Simulation summary

Within optB88-vdW//rev-vdW-DF2, the decomposition of surface-bound (CH₃)₂NNH₂ to surface-bound CH₃N(CH₂)NH₂ and H on Mo(110) with 5.3 coadsorbed I atoms per nm² (surface cell area 1.12 nm²) (remark: the same calculation in rev-vdW-DF2 missed its lab check on clean surfaces' barriers; the barrier may be too high, as the path starts above the reactants' lowest state) is found to have an activation energy from the adsorbed reactant of 0.95 eV and a transition-state energy relative to that on the clean surface, both referenced to the gas phase of 1.16 eV.
a Si dangling bond (backed by two Si and one O) with added OH near the interface of SiO2 on Si0.75Ge0.25(001) strained to Si (0.8 Å from interface 2 on the Si₀.₇₅Ge₀.₂₅ side) was studied in HSE (remark: one site in one model; shallow levels aren't counted; a lower structure may be missing), where its stable charge state q for E_F anywhere in the Si₀.₇₅Ge₀.₂₅ band gap equals 0.00 e.
Within r2SCAN+rVV10, a gain peak (mostly the antisymmetric C-H stretch of CH3 bonded to N; the higher in wavenumber of 2 such) in the infrared difference spectrum (after less before, reacting groups only, field normal to the surface, 20 cm-1 line width) of the step SiMe3(NMe2) → SiMe3* + NMe2* on adsorbate-free GaN(10-10) (cell area 1.0 nm²) (remark: not checked against measurements; the product may have lower forms) is found to have a per-cell gain in infrared absorption intensity, given as that of one equally tall line of 39 km/mol.
Within PBE0-D3(BJ)/SMD//B3LYP-D4, the breaking of the Si-N bond of the SiN_x model cluster Si(NHSiH₃)(NH₂)₂-NH₂ by the H₃PO₄/H₃O⁺ pair in water (3 additional explicit waters, 1 M preassociated etchant, second alternative path, associative mechanism) (remark: this method missed its lab check; ωB97M-V's Si-N barriers are far below those from measured etch rates) is found to have an activation free energy at 25 °C (largest rise from the reactants or any earlier minimum) of 48.8 kJ/mol.
Within r²SCAN, TaTiN₂ in I4₁/amd, tetragonal is found to have a clamped-ion B under isotropic strain of 323 GPa.
Within r2SCAN on HSE06 geometries, a B monovacancy (VB) in h-BN in P6₃/mmc, hexagonal (at the measured lattice, charge 0, spin 1/2, about C2v symmetry, nucleus: N with 3 B at 1.45 to 1.46 Å, 4.42 Å from the atom with the most spin, mean of 2 alike) (remark: may be spin-contaminated; in a test radical the isotropic part was over 25% off the all-electron value) is found to have an isotropic part of the nitrogen-14 hyperfine tensor of -12.2 MHz and a ¹⁴N anisotropic hyperfine constant b (A∥ = a + 2b) of -2.66 MHz.
Within rev-vdW-DF2, H loss from CH₂OH* to give HCHO* and H* on the Si-terminated (210) facet of HfSi (axis convention b < c < a) is found to have a d_TS(O-H), breaking bond of 1.33 Å, an absolute value of the transition-state imaginary frequency, frozen slab of 1208 cm^-1, a net QTAIM charge on the adsorbate in the transition state of -0.86 e and a ZPE correction to E_a,fwd of -0.20 eV.
an Mg atom occupying an Ir site in amorphous Ir₄₅Ta₅₅ (arithmetic mean over sites) was studied in RPBE on r2SCAN geometries (remark: not checked against measurements; a learned potential made the glass; only 1 site gave a value; sites were chosen for an easy hop of the host's atom), where its migration barrier into a neighboring Ir vacancy equals 0.75 eV.
a single Zn adatom on Pd(111) was studied in transition-state theory on r2SCAN+rVV10 with PBEsol's prefactor (remark: this method missed its lab check on barriers; the slab's magnetism may be an artefact), where its single-path hopping rate in the most favorable direction at 25 °C equals 1.4e+10 s⁻¹ and its single-path hopping rate in the most favorable direction at 100 °C equals 3.8e+10 s⁻¹.
a W self-adatom on W(110) with 25 at.% Ir in the outermost layer was studied in transition-state theory on r2SCAN+rVV10 (remark: not checked against measurements; the added element's arrangement is assumed), where its single-path hopping rate in the most favorable direction at 25 °C equals 4e-15 s⁻¹, its single-path hopping rate in the most favorable direction at 100 °C equals 9.9e-10 s⁻¹, its single-path hopping rate in the most favorable direction at 250 °C equals 0.0014 s⁻¹ and its single-path hopping rate in the most favorable direction at 400 °C equals 3.5 s⁻¹.
the gas-phase dissociative electron attachment e⁻ + InCl3(NCMe) → InCl3⁻ + MeCN (NCMe: acetonitrile) was studied in CCSD(T)//ωB97X-D3(BJ) (remark: not checked against measurements), where its minimum energy thermochemically required for the reaction at 0 K equals -1.46 eV.
[Ru(NO₃)(OH)₃(H₂O)₂] dissolved in water (octahedral, triplet, ligand bound by 1 O; ligand, in any protonation state: nitrate) was studied in B3LYP-D4/C-PCM with no outer waters, where its O–H bond length for the most positively charged H equals 0.973 Å, its zero-point energy equals 282.3 kJ/mol and its ruthenium coordination number (CN) equals 6.
Within PBEsol on rescaled r2SCAN geometries, a free-standing 0.68 nm thick (112) film of NbAs in I41md (6 atomic layers, unlike faces with the top one Nb-terminated, with 3.2 N atoms/nm² adsorbed in an ordered layer on the top face) (remark: this method missed its lab check on elements' work functions) is found to have an average work function of the top and bottom surfaces of 4.72 eV.
The reaction O-H* + SiCl4 → O-SiCl3* + HCl (first ligand exchange) on amorphous InGaZnO₄ with a surface OH density of 6.9 nm⁻² (1.16 nm² supercell) was studied in RPBE//r2SCAN+rVV10 (remark: r2SCAN+rVV10 missed its lab check on barriers; a higher saddle may lie on the way; one patch of a glass that a learned potential made), where its activation barrier, largest rise from a minimum to a saddle equals -0.55 eV and its backward barrier, taken as the largest minimum-to-saddle rise equals 0.59 eV.
Al diffusion along the Σ13 (510)[001] symmetric tilt grain boundary in fcc Cu was studied in GGA-PBEsol (remark: the same calculation in r2SCAN missed its lab check), where its ΔE_sub of Al relative to the most stable Al state there equals 0.00 eV, its relative energy of the substitutional Al–vacancy pair on Cu sites, referenced to the most stable Al state there equals 0.33 eV and its relative stability of the Al interstitial/interstitialcy (energy above the lowest-energy Al state there) equals 0.24 eV.
Within LAK on r2SCAN geometries, a Ga atom (bonded to 6 O; 3.93 Å from the defect) at an O vacancy with one H 2.5 Å away (charge -1; as H on metal; the missing O was bonded to 1 Ga and 2 Zn; the metals nearest to the vacant site are Ga at 1.6 Å, Zn at 1.7 Å, Zn at 2.2 Å, Ga at 2.9 Å and Ga at 3.3 Å) in a-Ga-Zn-O (cation ratio Ga:Zn = 1:1) (remark: such values missed their lab check; a learned potential made the glass; metals trap two of the electrons) is found to have a C_Q(⁷¹Ga) of 14.5 MHz.
Within RPBE ΔSCF on r2SCAN+rVV10 geometries, a Cl atom (in Cl4Ta; bonded to Ta, and to Ir of the surface; Cl-Ta 2.56 Å, Cl-surface Ir 2.40 Å; one of 2 alike) of reacted TaCl5 (split into Cl4Ta (on Ir and O) and Cl (on Ir)) on 0.25 ML O(fcc)/Ir(111)-(2×2) (surface coverage 0.98 nm⁻²) (remark: not checked against measurements; other products may be lower) is found to have a ΔE_B(Cl 2p3/2) + Φ(adsorbate-free surface), relative to the average over 5 Cl bonded to Ta in gaseous TaCl₅ of -2.26 eV.
Mo incorporated on the In sublattice (MoIn) in zincblende InP in F-43m, cubic (ground-state configuration in each charge state) was studied in HSE (remark: the spin is unsure), where its (+1/0) CTL above the VBM equals 1.04 eV, its dε(+1/0)/dP, referenced to the VBM equals -17 meV/GPa and its d(E_C − E_T)/dp, +1/0 level equals 105 meV/GPa.
Within HISS, the H-decorated V_O near the interface between the (001) face of monoclinic HfO₂ and amorphous SiO₂ (at a depth of 0.5 Å in monoclinic HfO₂ from interface 2) (remark: one site in one model; not checked against measurements) is found to have an energy gain on capture of a free H atom (positive if bound) without change of the charge state 0 of 2.29 eV, an energy gain on capture of a free H atom (positive if bound) without change of the charge state -1 of 3.51 eV and a binding energy (positive if bound) relative to a free H atom (Fermi level at the CBM of monoclinic HfO2) of 3.49 eV.
gaseous V(NtBu)I3 (name: (tert-butylimido)triiodovanadium) was studied in ωB97X-D3(BJ), where its net atomic charge of vanadium in the Hirshfeld scheme equals 0.21 e, its Hirshfeld (stockholder) charge of the t-BuN moiety equals 0.03 e and its Hirshfeld charge on each I atom equals -0.08 e.
Ru on the Al site at the coincidence interface between Al₃Sc(111) and O-terminated α-quartz SiO₂(0001) (most open Al site substituted (one solute per 0.87 nm²), 3:4 commensurate cells, misorientation 30°, SiO₂ strains 1.7% and 1.7%) was studied in r²SCAN (remark: not checked against measurements; an idealized interface, with no sites tried inside the SiO2; the partner has distorted; a lower structure may exist), where its impurity segregation energy with respect to a substitutional lattice site in bulk Al₃Sc (negative if bound) equals 0.60 eV.
Within HSE06-D3(BJ)//r2SCAN+rVV10, the reaction N-Zr(C5H5)(NMe2)2* + N2H4 → N-Zr(C5H5)(NMe2)(NHNH2)* + HNMe2 (co-reactant's ligand exchange; following N-H* + ZrCp(NMe2)3 → N-Zr(C5H5)(NMe2)2* + HNMe2; the grafted Zr is bonded to one NH of the surface) on β-Si₃N₄(0001) terminated with 6.0 NH₂ and 6.0 NH groups per nm² (1.50 nm² supercell) is found to have an energy of the slab's lowest unoccupied state relative to the vacuum level after reaction and removal of any gas-phase product of -0.74 eV.
Within r²SCAN, Pd in an interstitial position (Pdᵢ) in wurtzite BeO in P6₃mc, hexagonal (in the most stable geometry along its diffusion pathway) (remark: not checked against measurements) is found to have a lowest eigenvalue of the elastic dipole tensor in charge state 0 (positive for lattice expansion) of 25.0 eV, a middle principal value of the elastic dipole tensor P_ij at q = 0 (positive = expands the crystal) of 31.7 eV and a largest principal value of the elastic dipole tensor in charge state 0 (positive for lattice expansion) of 40.1 eV.
Within RPBE//rev-vdW-DF2, CH₃CH₂I* → CH₃CHI* + H* on Ru(0001) precovered with 2.9 CH₂CHCH₂/nm² (surface cell area 1.02 nm²) (remark: not checked against measurements; an adsorbed state may be short-lived) is found to have a reaction energy with each species adsorbed separately of 0.93 eV.
Within r2SCAN+rVV10, the band of the antisymmetric N-H stretch of weakly hydrogen-bonded NH2 bonded to Al (4 modes per cell) at the reacting site before the step N-H* + Hf(NMe2)4 → N-Hf(NMe2)3* + HNMe2 on NH₂/H-terminated AlN(10-10) (one NH₂ on each surface Al, one H on each surface N) (cell area 0.9 nm²) (remark: not checked against measurements) is found to have an IR intensity per cell with the field normal to the surface of 1.2 km/mol.
Within BEEF-vdW on rev-vdW-DF2 geometries, an ordered monolayer of the carboxylic acid C7H6O2 (R-COOH → RCOO* + ½ H2, R = phenyl) on bare Rh(111) (4.6 molecules per nm², 2 per cell) (remark: this kind of calculation missed its lab check; such changes were mostly too negative) is found to have a work function shift ΔΦ on coating of -1.69 eV.
An O atom (bonded to 4 Zn; 4.00 Å from the defect) at an O vacancy holding one H (charge +1; as H on metal; the missing O was bonded to 5 Zn; nearest metals Zn at 1.9 Å, Zn at 2.3 Å, Zn at 2.3 Å, Zn at 2.4 Å and Zn at 2.7 Å) in a-Ga-Zn-O (cation ratio Ga:Zn = 1:5) was studied in r²SCAN (remark: such values missed their lab check; a learned potential made the glass), where its ¹⁷O QCC (C_Q) equals 1.88 MHz and its asymmetry parameter η of the electric field gradient tensor equals 0.47.
The F-C pair (FO–CO) in HfO₂ in Pca2₁, orthorhombic (charge 0, spin 1/2, on the O site with 3 Hf at a mean 2.10 Å and the O site with 4 Hf at a mean 2.18 Å, about C1 symmetry, nucleus: O with 3 Hf at 2.01 to 2.17 Å, 2.82 Å from the atom with the most spin) was studied in r2SCAN on HSE06 geometries (remark: this charge is never the stable one; the electron may be partly the host's own; in a test radical the isotropic part was over 25% off the all-electron value), where its a_iso(¹⁷O) equals -8.57 MHz and its anisotropic part b of the ¹⁷O hyperfine interaction (A∥ = a_iso + 2b) equals -3.38 MHz.
The etch step (*Si)GeH2(OH) + H(g) → *Si• + GeH3(OH)(g) (H• breaking the last Ge-Si back bond, from the Ge side) on Si(111), with one H on each top Si atom (1.15 nm² cell) was studied in r2SCAN+rVV10 (remark: its k-points omit Γ, so the gap may be too wide), where its slab LUMO energy vs. vacuum after reaction, with any gas-phase product removed equals -3.95 eV.
*CCH₂NH₂ → *CCHNH₂ + *H on the Co/Si-terminated CoSi₂(110) facet was studied in rev-vdW-DF2, where its d_TS(C-H), breaking bond equals 1.64 Å, its absolute value of the transition-state imaginary frequency, frozen slab equals 700 cm^-1, its net QTAIM charge on the adsorbate in the transition state equals -1.42 e and its ZPE correction to E_a,fwd equals -0.18 eV.
Within HSE06 on r2SCAN geometries, an O atom (bonded to 1 In, 1 Ga and 1 Zn; 3.09 Å from the defect) at an O vacancy (charge 0; the missing O was bonded to 2 In and 1 Ga; nearest metals Ga at 1.5 Å, In at 1.7 Å, In at 2.2 Å, Ga at 3.3 Å and Ga at 3.5 Å) in amorphous In-Ga-Zn oxide (In:Ga:Zn = 1:1:2) (remark: such values missed their lab check; a learned potential made the glass) is found to have a ¹⁷O QCC (C_Q) of 5.24 MHz.
The V_Ti–He complex in Al₃Ti in I4/mmm, tetragonal (He coordinated by 12 Al) was studied in r2SCAN+rVV10 on rescaled r2SCAN geometries (remark: not checked against measurements), where its interstitial He–vacancy binding energy without zero-point correction (positive = attractive) equals 2.54 eV and its zero-point-corrected vacancy binding energy E_bind of interstitial He (ZPE from r2SCAN, positive when binding is favorable) equals 2.56 eV.